DFT results

Compound	Theory	Remark	Result	expt.
hcp Er(10-11) contact to orthorhombic Ba2ZnAs2(010)	r2SCAN+rVV10 with HSE06 band edges	this method failed a lab check: a barrier's change between two metals on one substrate; 4f levels left out	Ec − EF at the interface 0.13 eV; EF − Ev at the interface 0.98 eV	-
fcc Ni(110) with a cubic HfO2(110) overlayer	r2SCAN+rVV10	an idealized interface; this method failed its lab check	ion-clamped inverse interfacial capacitance Ci⁻¹ 0.0 m²/F; EOT adder in the frozen-ion approximation 0.0 angstrom	-
cubic Ge(100) covered by cubic Si(100), fit 2	HSE	this method missed its lab check	electron barrier from Ge into Si -0.38 eV	the interface of Si with Ge: conduction band offset = 0.24 eV (in size, 298 K, n-Ge on p-Si heterojunction, capacitance-voltage)
largely disordered AlNi on amorphous ZrO2 with 2 O/nm² between them	r²SCAN	a learned potential made the glass	work function of the separated electrode 4.675 eV; rigid work of separation 3.075 J/m2	-
Zn0.8125Cd0.1875S0.75Se0.25/ZnMgSe (Zn content 68.75%) heterojunction, coherently strained to (001)-oriented GaAs	HSE06 + SOC	-	electron barrier from Zn0.8125Cd0.1875S0.75Se0.25 into Zn0.6875Mg0.3125Se 0.161 eV; hole barrier from Zn0.8125Cd0.1875S0.75Se0.25 into Zn0.6875Mg0.3125Se -0.127 eV; calculated band gap of Zn0.8125Cd0.1875S0.75Se0.25 2.557 eV; calculated band gap of Zn0.6875Mg0.3125Se 2.591 eV	-
spinel ZnAl2S4(110) with a hexagonal Hf5Al3N(10-10) overlayer	r2SCAN+rVV10	-	shortest nearest-neighbor distance across the interface 2.26 angstrom; interfacial dipole -0.33 eV	-
cubic LiCl(100) with a hexagonal Zr(10-10) overlayer	r2SCAN+rVV10	-	shortest nearest-neighbor distance across the interface 2.82 angstrom; interfacial dipole 1.52 eV	-
rutile IrO2(100) with a β′-NbRu(101) overlayer	r2SCAN+rVV10	-	W_sep 4.74 J/m2; shortest nearest-neighbor distance across the interface 2.06 angstrom; contact potential -1.71 eV	-
cubic GaP(110) covered by cubic AlAs(110)	r2SCAN+rVV10 with HSE06 band edges	this method missed its lab check	electron barrier from GaP into AlAs -0.21 eV	-
a-HfO2 covered by CdTc	r²SCAN	a learned potential made the glass	work function of the separated electrode 3.913 eV; rigid work of separation 0.732 J/m2	-
amorphous Ti0.8Hf0.2O2 on monolayer MoS2	dielectric-dependent PBE0	a learned potential made the glass; this method failed its lab check	calculated Eg,ins 4.806 eV	-
RhTe on GaN(0001)	r²SCAN	-	interfacial energy γ 1.54 J/m2	-
a-HfSiO4 covered by crystalline Hf3Ti, interfacial oxygen 4.5 nm⁻²	r²SCAN	a learned potential made the glass	work function of the separated electrode 3.910 eV; rigid work of separation 2.052 J/m2	-
a-Al2O3 covered by crystalline NbC, interfacial oxygen 7 nm⁻²	r2SCAN with HSE06 band edges	a learned potential made the glass; doubtful	EF − Ev at the interface 3.692 eV	-
cubic LaS(100) with a tetragonal Mo5Si3(101) overlayer	r2SCAN+rVV10	-	W_sep 1.94 J/m2; shortest nearest-neighbor distance across the interface 2.50 angstrom; contact potential 2.64 eV	-
Mo3Ga on CdS(000-1)	r2SCAN with HSE06 band edges	this method failed its lab check	Ec − EF at the interface 0.61 eV; EF − Ev at the interface 1.56 eV	-
Ti2CCl2/monolayer h-BN	r2SCAN+rVV10	-	unrelaxed W_sep 0.269 J/m2; out-of-plane spacing between the 2D layer and the electrode 3.347 angstrom; contact work function 4.627 eV; vacuum level shift on adding the 2D layer -0.036 eV	-
ErSb on 6H-SiC(000-1)	r²SCAN	-	interfacial energy γ 1.65 J/m2	-
ZrSiTe/monolayer h-BN	r2SCAN+rVV10 with HSE06 band edges	-	Ec − EF at the interface 3.701 eV; EF − Ev at the interface 1.92 eV	-
Pb(111)/anti-CdI2-structured Ta2C(01−12) interface	r2SCAN+rVV10	-	W_sep 2.31 J/m2; work of adhesion (capped at twice the metal surface energy) 0.93 J/m2; equilibrium contact angle 0 deg; vertical distance across the interface 1.97 angstrom	-
rhombohedral NaTmS2(0001) with a tetragonal CaO2(001) overlayer	r2SCAN+rVV10	-	W_sep 0.38 J/m2; shortest nearest-neighbor distance across the interface 2.16 angstrom; interfacial dipole 0.55 eV	-
PuBr3-type DyCl3(001) with a cubic Ge(100) overlayer	r2SCAN+rVV10	-	W_sep 0.36 J/m2; shortest nearest-neighbor distance across the interface 2.49 angstrom; interfacial dipole -0.35 eV	-
GaN with an a-Nb0.9Sc0.1O2.4 overlayer	r2SCAN with hybrid band edges	a learned potential made the glass	valence-band offset ΔEv (hole barrier) 1.227 eV	-
a-ZrO2 covered by NbPd	r²SCAN	a learned potential made the glass; this method failed a lab check: effective work function on HfO₂	effective work function 4.068 eV	-
LaScO3/PbHf0.75Ti0.25O3 heterojunction, coherently strained to (001)-oriented KNbO3	a dielectric-dependent hybrid + SOC	this method failed a lab check: barrier for electrons	electron barrier from LaScO3 into PbHf0.75Ti0.25O3 -2.404 eV	-
HfNi2Si2 on AlGaN2(0001)	r²SCAN	-	interfacial energy γ 0.53 J/m2	-
crystalline Nb3TiN4 on amorphous Al2O3 with 2 O/nm² between them	r2SCAN with HSE06 band edges	a learned potential made the glass; doubtful	EF − Ev at the interface 3.617 eV	-
Sn(100) on LaAlO3(11−20) (rhombohedral perovskite structure)	r2SCAN+rVV10	-	vertical distance across the interface 2.19 angstrom	-
orthorhombic Si2N2O(010) with a hexagonal La(0001) overlayer	r2SCAN+rVV10	this method failed a lab check: work of separation	W_sep 2.84 J/m2	-
chalcopyrite CuAlTe2(001) covered by orthorhombic MoO3(100)	r2SCAN+rVV10 with HSE06 band edges	-	hole barrier from MoO3 into CuAlTe2 -2.14 eV; electron barrier from CuAlTe2 into MoO3 -1.05 eV	-
cubic ZrMo2(100) contact to tetragonal Sr2TiO4(001)	r2SCAN+rVV10 with HSE06 band edges	this method failed a lab check: a barrier's change between two metals on one substrate	Ec − EF at the interface 0.23 eV; EF − Ev at the interface 3.30 eV	-
Ti2CCl2/monolayer PbI2	r2SCAN+rVV10	-	unrelaxed W_sep 0.175 J/m2; out-of-plane spacing between the 2D layer and the electrode 3.535 angstrom; contact work function 4.879 eV; vacuum level shift on adding the 2D layer 0.026 eV	-